Calculated properties

We ran rev-vdW-DF2 on the reaction TaI5(g) → TaI5(s) (remark: this method missed its lab check, putting depositions too far uphill) and found that its reaction energy (electronic) is -1.25 eV, its reaction free energy ΔG(T = 200 °C, pi = 1 bar for each gas) is -0.30 eV, its reaction free energy ΔG(T = 300 °C, pi = 1 bar for each gas) is -0.11 eV and its reaction free energy ΔG(T = 400 °C, pi = 1 bar for each gas) is 0.06 eV.